Calculated properties

Q: What does r²SCAN+rVV10 give for an initially adsorbate-free β-Si3N4(0001) surface in a rearranged configuration, at an adsorbed HF loading of 4.7/nm² (1.50 nm² cell) (remark: a rebuilt layer, which a real surface needn't reach)?
A: The number of back bonds broken in the simulation cell is 9.

Q: What does HSE06 ΔSCF on r²SCAN+rVV10 geometries give for an O atom (in Cl2MoO2; bonded to Mo, and to 2 Si of the surface) of reacted MoO2Cl2 (split into Cl2MoO (on O) and O (on Si)) on fully OH-functionalized Si(111), one OH per top-layer atom (coverage 0.87 per nm²) (remark: not checked against measurements; an idealized termination; other products may be lower)?
A: The O 1s binding energy shift relative to O bonded to Mo in gas-phase MoO2Cl2 is -2.33 eV.

Q: What does r²SCAN+rVV10 give for an antiparallel bilayer of MgCl2 on PtSe2 with its upper layer shifted 7/12 of the cell's long diagonal from AbC CbA stacking (sites lettered from the bottom, anions in capitals, strained to a common lattice, AbC AcB is at 1/3) (remark: not checked against measurements)?
A: The relative stacking energy (AbC AcB set to zero) is 4.41 meV per unit cell, the van der Waals gap (distance between facing atomic planes) is 3.267 Å and the out-of-plane potential difference (top minus bottom, in vacuum) is 146.3 mV.

Task: estimate the r²SCAN+rVV10 result for the reaction O-H* + O-Zr(OH)3* → (O)2Zr(OH)2* + H2O (condensation; following O-H* + ZrCl4 → O-ZrCl3* + HCl and then O-ZrCl3* + H2O → O-ZrCl2(OH)* + HCl and then O-ZrCl2(OH)* + H2O → O-ZrCl(OH)2* + HCl and then O-ZrCl(OH)2* + H2O → O-Zr(OH)3* + HCl; the grafted Zr is bonded to one O and one OH of the surface) on OH-functionalized amorphous SiO2 (4.1 groups/nm²) (1.45 nm² cell) (remark: may be largely strain; one patch of a glass that a learned potential made).
Answer: length of the newly formed Zr–O bond in the product 2.02 Å

Q: What does harmonic transition-state theory on RPBE//rev-vdW-DF2 give for the elementary step cyclo[CH2CH2CH2CH2CH2CH2]* → cyclo[CH2CH2CH2CH2CH2CH]* + H* on the Ir(100) surface (remark: the reactant is unbound in this method, so this means little)?
A: The log10 of the forward rate constant in s⁻¹ at 200 °C is 7.4, the log10 of the forward rate constant in s⁻¹ at 300 °C is 8.3 and the log10 of the forward rate constant in s⁻¹ at 400 °C is 8.9.

Task: estimate the hybrid DFT (HSE06) result for an O vacancy with added 2 H near the interface of monoclinic HfO2(001) on amorphous SiO2 (1.5 Å into the monoclinic HfO2 from interface 1) (remark: one site in one model; a lower state of another sort isn't counted; not checked against measurements).
Answer: binding energy (positive if bound) relative to 2 separate atoms of interstitial H 4.7 Å into the monoclinic HfO2 (Fermi level at mid-gap of monoclinic HfO2) 1.97 eV

Q: What does DFT (r2SCAN) give for polar o-HfO2 with 18.8% of the cations replaced by Tb and 4.69% of the O sites left vacant as compensation (stress-free, one quasi-random Hf26Tb6O61 cell) (remark: not checked against measurements; the polar phase is strongly distorted)?
A: The Hill-averaged bulk modulus is 210 GPa and the shear modulus G (VRH) is 89 GPa.

Q: What does RPBE//rev-vdW-DF2 give for the decomposition of surface-bound N2O to surface-bound NO and nitrogen adatom on Pt(111) (remark: an earlier saddle may be higher)?
A: The ETS − E(gas-phase reactant) is 0.90 eV.

Task: estimate the harmonic transition-state theory on optB88-vdW//rev-vdW-DF2 result for the decomposition of surface-bound AlBr2 to surface-bound AlBr and bromine adatom on W(110) (remark: the same calculation in rev-vdW-DF2 missed its lab check on barriers).
Answer: log10 of the backward rate constant in site⁻¹ s⁻¹ at 300 °C and unit coverages 9.3

Task: estimate the DFT (r2SCAN) result for the N site occupied by Al in a stack of amorphous ZrO2 between two TiN(001) contacts with an extra 5.2 O per nm² (1.8 Å from the electrode's outer plane at interface 1, at a site bonded to 5 Ti, 8.6×10¹³ per cm²) (remark: one site in one model; the defect moves or rebonds away from this site; includes another atom's leaving its site; includes a wider rearrangement of the stack; only its sign was checked against measurements).
Answer: electron injection barrier shift (positive = EWF increase) -0.82 eV

Q: What does DFT (r2SCAN) give for a substitutional Al impurity at the Zn site neighboring a substitutional Al impurity at the Zn site (Al(Zn)–Al(Zn)) in sphalerite zinc telluride (charge 0, Cs symmetry, local vibrational mode: the 3rd highest of 5)?
A: The E_kin(atom)/E_kin(mode) for the other of the two Al atoms in the defect is 0.87, the higher of the kinetic energy distribution (KED) fractions for the 2 tellurium atoms 2.66 Å from the defect's aluminum is 0.05, the kinetic energy fraction of the mode localized on the smaller contributor of the 2 Te neighbors at 2.66 Å from the defect Al is 0.05 and the vibration angle from a ⟨110⟩ direction for the other defect Al atom is 0 deg.

Q: What does B2GP-PLYP-D3(BJ)//ωB97X-D3(BJ) give for the gas-phase ion-pair formation e⁻ + MoCl(NCMe)2 → Mo(NCMe)2⁺ (rearranged) + Cl⁻ + e⁻ (NCMe: acetonitrile) (remark: not checked against measurements)?
A: The thermochemical reaction threshold ΔE(0 K) is 6.60 eV.